Simulation summary

HSE06 (relaxed in HSE06) predicts that two H trapped at one O vacancy in amorphous In–Ga–Zn–O with an In:Ga:Zn cation ratio of 2:1:3 (mean over sites) (remark: a learned potential made the glass; not checked against measurements; a larger cell would probably lower r2SCAN's barrier at some sites) has a minimum activation barrier for one-step conversion of two M–H bonds to one M–H bond and one O–H bond at charge 0 of 1.11 eV. r²SCAN+rVV10 gives isopropoxodimethylaluminium adsorbed on bare Ru(0001) (1.01 nm² cell) a change in the cell's dipole moment on adsorption (positive if its positive end points outward) of 0.70 e Å, a work function change ΔΦ on adsorption of -1.29 eV, a zero-point correction to the adsorption energy, ΔE_ZPE of -0.04 eV and an adsorption entropy from harmonic vibrational frequencies at 250 °C and 1 bar of -227 J/(mol K). PBE0-D3(BJ)//ωB97X-D3(BJ) predicts that the gas-phase dissociative ionization e⁻ + CuF(dmap) → CuF⁺ + dmap + 2 e⁻ (dmap: 1-dimethylamino-2-propoxo) (remark: not checked against measurements) has a thermodynamic threshold (T = 0 K) of 13.67 eV. PBEsol on r²SCAN+rVV10 geometries gives perovskite-type BaZrO3 in which calcium replaces 6 of the barium atoms in 8 formula units (one quasi-random cell, stress-free, space group P42mc, pseudocubic axes a ≤ b ≤ c) (remark: this method missed its lab check) an ε∞ along a of 4.78, a high-frequency relative permittivity ε∞ in the b direction of 4.74 and a high-frequency dielectric constant along c of 4.74. LDA predicts that t-phase (P42/nmc) ZrO2 with La dopants on 6.25% of cation sites and both compensating (1.56%) and uncompensated (1.56%) vacancies on the O sublattice (stress-free, one quasi-random Zr30La2O62 cell) (remark: the same calculation in r2SCAN+rVV10 missed its lab check) has a relative energy with respect to the ferroelectric Pca2_1 phase of -21.0 meV per formula unit. r²SCAN+rVV10 on rescaled r²SCAN geometries gives F trapped at a vacancy of N in HfN (space group Fm-3m, #225) (remark: not checked against measurements) a log10 of the vacancy concentration per host atom required to trap 50% of the F at 100 °C of -30.8, a log10 of the vacancy concentration per host atom required to trap 50% of the F at 400 °C of -17.7 and a log10 of the vacancy concentration per host atom required to trap 50% of the F at 800 °C of -11.7. r²SCAN+rVV10 gives a self-supporting (101)-cut sheet of orthorhombic HfO2 (polar space group Pmn2_1, No. 31) made up of 4 layers of cations (indexed on a 3.4 × 5.1 × 3.8 Å cell, bare, faces named by its polarization as cut) (remark: not checked against measurements; the film left that phase as it relaxed, and what it became depends on the search) an average metal–oxygen bond distance for O bonded to 2 cations at the positively poled surface of 2.02 Å, an average q_Bader of O bound to 2 cations (P+ face) of -1.27 e, an average metal–oxygen bond distance for O bonded to 3 cations at the positively poled surface of 2.05 Å, an average q_Bader of O bound to 3 cations (P+ face) of -1.28 e, an average metal–oxygen bond distance for O bonded to 4 cations at the positively poled surface of 2.23 Å and an average q_Bader of O bound to 4 cations (P+ face) of -1.36 e. r²SCAN-D4//ωB97X-D3(BJ) gives the unimolecular decomposition of MoO2Cl2(AsH3)(g) to MoOCl2(AsH3)(g) and O(g) (remark: not checked against measurements; a ground state's spin is unsure) a bond dissociation energy D_0 of 6.01 eV.